Simulation summary

Formula & Case & Method & Remark & Base-10 logarithm of the unimolecular rate constant from the adsorbed state in s⁻¹ at 250 °C \\
\hline
amorphous HfO2 with 6.7 OH per nm² & reaction O-H* + HfCl4 → O-HfCl3* + HCl at a full inhibitor layer of 1,2,4-triazole (bound by triazole + OH* → C2H2N3* + H2O; 4.2 per nm²), 1.19 nm² cell, gas at 10 Pa & transition-state theory on rev-vdW-DF2//r²SCAN+rVV10 & not checked against measurements; from a constrained structure, not a true saddle; one patch of a glass that a learned potential made; with estimated vibrations & -12.0 \\
clean TiN(100) surface & reaction [C2H3O2]* + Ru(EtCp)(NC4H4) → EtCp* + [C2H3O2]Ru(NC4H4)* (Ru(EtCp)(NC4H4) = (ethylcyclopentadienyl)(pyrrolyl)ruthenium) at a full inhibitor layer of acetic acid (bound by AcOH → C2H3O2* + ½ H2; 5.6 per nm²), in-plane cell area 1.78 nm², pressure of the gas 10 Pa & transition-state theory on rev-vdW-DF2//r²SCAN+rVV10 & not checked against measurements; from a constrained structure, not a true saddle; its electronic state is in doubt; with estimated vibrations & -37.5 \\
clean ruthenium (0001) surface & reaction Ru(acac)2(CO)2 → Ru(acac)(CO)2* + acac* (Ru(acac)2(CO)2 = bis(acetylacetonato)dicarbonylruthenium) at a full inhibitor layer of butanethiol (bound by BuSH → C4H9S* + ½ H2; 5.7 per nm²), less one molecule per cell,, in-plane cell area 1.57 nm², pressure of the gas 10 Pa & transition-state theory on rev-vdW-DF2//r²SCAN+rVV10 & not checked against measurements; from a constrained structure, not a true saddle; with estimated vibrations & -32.0 \\
bare Cu(111) & reaction Ru(tmm)(CO)3 → Ru(tmm)(CO)2* + CO* (Ru(tmm)(CO)3 = tricarbonyl(trimethylenemethane)ruthenium) at a full inhibitor layer of HCOOH (bound by HCOOH → CHO2* + ½ H2; 6.7 per nm²), less one molecule per cell,, 1.48 nm² cell, gas at 10 Pa & transition-state theory on rev-vdW-DF2//r²SCAN+rVV10 & not checked against measurements; from a constrained structure, not a true saddle; the inhibitors move aside, over an unknown barrier; the top may be a constrained point on the way into the layer; with estimated vibrations & -1.4 \\